DFT results

Within r²SCAN + Kubo-Greenwood on PBEsol geometries, Pt randomly substituted for Al in Al<sub>3</sub>Pt<sub>2</sub> in No. 164 (6.0 per 100 lattice sites, or 10% of the Al sites, atoms at rest, averaged over directions) (remark: not checked against measurements; spin-orbit coupling, which is left out, would probably raise it) is found to have a ρ<sub>res</sub> of 67.9 μΩ-cm and a ratio of residual resistivity ρ<sub>0</sub> to defect content of 11 μΩ cm per % of sites.
Within transition-state theory on PBEsol with r²SCAN+rVV10's prefactor, a lone H ad-atom on W(110) (remark: the same calculation in r2SCAN+rVV10 missed its lab check on barriers) is found to have a k<sub>hop</sub>,2 per path, second-easiest direction (T = 25 °C) of 4e+09 s⁻¹, a k<sub>hop</sub>,2 per path, second-easiest direction (T = 100 °C) of 2.1e+10 s⁻¹, a k<sub>hop</sub>,2 per path, second-easiest direction (T = 250 °C) of 1.4e+11 s⁻¹ and a k<sub>hop</sub>,2 per path, second-easiest direction (T = 400 °C) of 4.2e+11 s⁻¹.
a free-standing (111) slab of cubic (Fm-3m) ZrO<sub>2</sub> with 5 cation layers (bare, held to its symmetry) was studied in one-shot HSE06 on r²SCAN+rVV10 orbitals and geometries (remark: not checked against measurements; keeps its phase only while its symmetry is held; the k-mesh can miss a band edge), where its χ (bulk CBM, two-surface average) equals 2.81 eV.
the gas-phase reaction SiF2I2 → SiF2I + I was studied in r²SCAN-D4//PBE0-D3(BJ), where its reaction enthalpy at 298 K equals 294.4 kJ/mol.
A Hf atom (in C8H13HfO; bonded to O and 6 C, and to 2 O of the surface) of the adsorbed product of the step O-H* + Hf(MeCp)2Me(OMe) → O-Hf(MeCp)Me(OMe)* + MeCpH on hydroxylated monoclinic HfO2(-111), with 2.3 terminal OH and 2.3 bridging OH per nm² (coverage 0.76 per nm²) was studied in PBEsol ΔSCF on r²SCAN+rVV10 geometries (remark: not checked against measurements; the product may have lower forms; less sure for a transition metal in a compound), where its core-level Hf 4f7/2 binding-energy shift (relative to Hf bonded to O and 11 C in gaseous Hf(MeCp)2Me(OMe)) equals 0.11 eV.
Bis(ethylcyclopentadienyl)ruthenium adsorbed on a full inhibitor layer of 1,2,4-triazole (bound by triazole → C2H3N3*; 3.8 per nm²), less one molecule per cell, on clean ruthenium (0001) surface (1.57 nm² cell) was studied in rev-vdW-DF2//r²SCAN+rVV10 (remark: not checked against measurements), where its molecular adsorption energy (negative if bound) equals -0.88 eV.
An O atom (in CO; bonded to C) of reacted COS (split into CO (on Ru) and S (on Al and Ru)) on bare (110) face of RuAl (coverage 1.00 per nm²) was studied in r²SCAN ΔSCF on r²SCAN+rVV10 geometries (remark: not checked against measurements; other products may be lower), where its ΔBE(O 1s) vs. O bonded to C in COS(g) (adsorbate-free surface work function Φ added) equals -3.98 eV, its O 1s XPS shift due to initial-state effects, relative to C-bound O in COS vapor, after adding the work function of the surface without adsorbate equals -0.77 eV and its final-state effect on the O 1s core-electron binding energy shift from O bonded to C in gaseous COS, with energy scales aligned by adding the adsorbate-free surface's work function equals -3.21 eV.
Within RPBE, an aluminum adatom on the (110) face of fcc aluminum (in a larger cell of 160 sites, ideal cut) (remark: not checked against measurements; this ideal face wouldn't be stable in equilibrium) is found to have a bulk-referenced formation energy of 0.14 eV.
a single W atom adsorbed on the pristine β-Mo<sub>2</sub>N(001) surface was studied in r²SCAN+rVV10 (remark: this method missed its lab check on barriers; the adatom is metastable, as it's lower once it enters or rearranges the surface; the slab's magnetism may be an artefact), where its E<sub>d</sub> (hopping, easiest direction) equals 1.114 eV.
Within DFT (r2SCAN), an O atom (bonded to 1 In, 1 Ga and 2 Zn; 2.79 Å from the defect) at an O vacancy (charge 0; the missing O was bonded to 2 In and 2 Ga; nearest metals In at 1.6 Å, Ga at 2.0 Å, Ga at 2.4 Å, In at 2.6 Å and Zn at 2.9 Å) in amorphous InGaZnO<sub>4</sub> (remark: such values missed their lab check; a learned potential made the glass) is found to have a ¹⁷O NMR quadrupolar coupling parameter C_Q of -2.27 MHz and an asymmetry η<sub>Q</sub> of the quadrupole coupling tensor of 0.73.
Within PBE0-D3(BJ)//ωB97X-D3(BJ), the protonolysis reaction IrF<sub>6</sub>(g) + HCOOH(g) → Ir(HCOO)F<sub>5</sub>(g) + HF(g) (remark: the same calculation in ωB97M-V missed its lab check on transition metals' reaction enthalpies; strong spin-orbit coupling is left out) is found to have an enthalpy of reaction at 298 K of 40.1 kJ/mol.
a freestanding ZnO thin film with (0001) orientation and 4 cation layers derived from the wurtzite structure (P63mc) (2×2 cell, with 1 × (O²⁻ added on the positive face and O²⁻ taken off on the negative face) per 36 Å² cell) was studied in HSE06 on r²SCAN+rVV10 geometries (remark: not checked against measurements), where its surface energy σ (mean of both faces) equals 1.48 J/m², its E<sub>rel</sub> (ref. bulk WZ, P63mc) equals 416.3 meV per cation and its vacuum level difference between the polar faces (positive minus negative) equals 0.05 eV.
an adlayer of CH on Si-terminated HfSi(210) (axes b < c < a) (1.07 nm² cell) was studied in rev-vdW-DF2, where its work function Φ at 7.5 nm⁻² equals 4.18 eV, its mean net charge per adsorbate from Bader analysis, coverage 7.5 per nm² equals -1.56 e, its work function Φ at 8.4 nm⁻² equals 4.14 eV, its mean net charge per adsorbate from Bader analysis, coverage 8.4 per nm² equals -1.57 e, its work function Φ at 9.4 nm⁻² equals 4.11 eV and its mean net charge per adsorbate from Bader analysis, coverage 9.4 per nm² equals -1.60 e.
Within r²SCAN+rVV10, the etch step (*Si)2(*SiH)Si(OH) + HCl(g) → (*Si)2(*SiH)SiCl + H2O(g) (HCl replacing OH) on Si(100)-(2×1), with one OH and one H on each dimer, and every OH on the same side of the row (1.18 nm² cell) (remark: this method missed its lab check on barriers) is found to have an intrinsic barrier from the adsorbed state of 0.59 eV, an energy of the transition state relative to the isolated reactants of 0.06 eV and a barrier for the reverse step, starting from the adsorbed products of 0.74 eV.
Ge on Ga's site next to a vacancy of Ga in wurtzite GaN in P63mc (charge +1, spin 3/2, about C1 symmetry, nucleus: Ga with 4 N at 1.92 to 1.97 Å, 5.18 Å from the atom with the most spin) was studied in hybrid DFT (HSE06) (remark: the ground state is unsure; the isotropic part lacks core polarization), where its gallium-69 hyperfine parameter along the principal axis of weakest coupling equals -36.5 MHz, its middle principal value of A(⁶⁹Ga) by magnitude equals -37.1 MHz and its principal value of A(⁶⁹Ga) with the greatest magnitude equals -37.9 MHz.
Within LAK with a full core hole on r²SCAN geometries, an O atom (neighbours In at 2.10 Å (which has 5 O), In at 2.19 Å (5 O), In at 2.20 Å (6 O), In at 2.22 Å (6 O)) in amorphous In-Ga-Zn oxide (In:Ga:Zn = 3:1:2) (defect-free, quenched sample 1, 1 eV broadening, energy scale calibrated to ZnO's measured peak) (remark: such values missed their lab check; a learned potential made the glass) is found to have an O K-edge onset energy (σ = 0.25 Mb) of 531.63 eV, an O K-edge XAS centroid (528–548 eV) of 538.42 eV, an energy position of peak 1 of 3 in the O K-edge X-ray absorption near-edge structure of 533.3 eV, an O K-edge photoabsorption peak location (no. 2 of 3) of 539.1 eV and an O K-edge XANES peak position (peak 3 of 3) of 546.9 eV.
the gas-phase reaction Sc(mmp)3 → Sc(mmp)2 + mmp (mmp: 1-methoxy-2-methyl-2-propoxo) was studied in PBE0-D3(BJ), where its shortest Sc-O distance to the leaving ligand in the reactant equals 1.969 Å, its maximum Sc–O bond distance to the dissociating ligand in the undissociated reactant equals 2.392 Å, its Wiberg-Mayer bond order to the leaving group (total) equals 0.87, its Σq_Bader over the atoms of the leaving ligand, reactant state equals -0.72 e and its D<sub>e</sub> (frozen fragment geometries) equals 567 kJ/mol.
A Cl atom (bonded to Zr, and to Ti of the surface; Cl-Zr 2.51 Å, Cl-surface Ti 2.45 Å; one of 2 alike) of intact adsorbed ZrCl4 on bare TiSi<sub>2</sub> (001) substrate (C54 phase) (coverage 0.64 per nm²) was studied in PBEsol ΔSCF on r²SCAN+rVV10 geometries (remark: its lab check passed, but had no case like this; the thin slab distorts; the surface is metastable, as it has a lower form; partly dissociated, with a bond stretched by over 18%), where its Cl 2p3/2 core-level binding energy relative to E<sub>F</sub> (calibrated against one experimental peak) equals 199.22 eV.
Within DFT-PBEsol, ZrN in Fm-3m (in shear on (111) along [11-2], other stresses relaxed) is found to have a true shear stress τ at γ = 21% of 33.9 GPa and a true shear stress τ at γ = 24.5% of 37.2 GPa.
An O atom (bonded to 4 Zn; 3.28 Å from the defect) at an O vacancy holding two H (charge +2; as one H on metal and a hydroxyl; the missing O was bonded to 1 Ga and 2 Zn; nearest metals Ga at 1.8 Å, Zn at 1.9 Å, Zn at 2.9 Å, Ga at 3.3 Å and Zn at 3.4 Å) in amorphous In-Ga-Zn oxide (In:Ga:Zn = 1:1:4) was studied in HSE06 on r²SCAN geometries (remark: such values missed their lab check; a learned potential made the glass), where its ¹⁷O NMR quadrupolar coupling parameter C_Q equals 1.49 MHz.
Within binary-encounter-Bethe (BEB) theory on Hartree-Fock orbitals with an ωB97M-V threshold, gaseous Rh(NMe2)2 (name: bis(dimethylamido)rhodium) (remark: not checked against measurements; its ionization threshold is unsure; Hartree-Fock's electronic state may differ from DFT's) is found to have a maximum total electron ionization cross section σ<sub>max</sub> of 21.0 Å² and an electron energy at the peak of the ionisation cross section of 78 eV.
gaseous AlOF2⁺ (triplet, cation of: difluorooxoaluminium) was studied in ωB97X-D3(BJ), where its Al Hirshfeld charge equals 1.09 e, its O Hirshfeld charge equals 0.34 e, its Hirshfeld (stockholder) charge of each F atom equals -0.22 e, its Hirshfeld spin on Al equals 0.05, its Hirshfeld spin on O equals 1.93 and its Hirshfeld spin on each F equals 0.01.
Si/Ti-terminated TiSi(210) with one Ti atom 5.1 Å below the surface replaced by N (axes b < c < a, N relaxes off the site) was studied in RPBE on rescaled rev-vdW-DF2 geometries (remark: the same calculation in rev-vdW-DF2 missed its lab check on pure metals), where its substitutional impurity formation energy (μ_N set by gaseous NH<sub>3</sub> minus 3/2 H<sub>2</sub>, μ_Ti by bulk solid Ti) equals 4.23 eV.
The reaction O-H* + RuCp2 → O-Ru(C5H5)* + CpH (RuCp2 = bis(cyclopentadienyl)ruthenium) on amorphous Al2O3 with 7.2 OH per nm² (1.11 nm² cell) was studied in HSE06-D3(BJ)//r²SCAN+rVV10 (remark: not checked against measurements; one patch of a glass that a learned potential made; the slab has a lower form), where its reaction energy to the adsorbed products, relative to the separated reactants equals 0.78 eV, its ΔE<sub>rxn</sub> (separated reactants → separated products) equals 1.53 eV and its by-product desorption energy equals 0.75 eV.